DFT results

Crystal, Functional, Remark, log₁₀ of the forward rate constant kf (s⁻¹) at 200 °C, log₁₀ of the forward rate constant kf (s⁻¹) at 300 °C, log₁₀ of the forward rate constant kf (s⁻¹) at 400 °C, "log10 of the site-normalized backward rate constant in s⁻¹ at unit coverages, 300 °C"
"loss of H from cyclo[C(CH(CH3)2)CH2CH2CH(CH3)CHCH]* to the surface, giving cyclo[C(CH(CH3)2)CH2CH2C(CH3)CHCH]* + H*, on Ru(10-15)", harmonic transition-state theory on rev-vdW-DF2, this method missed its lab check on barriers, 11.8, 12.1, 12.3, 6.7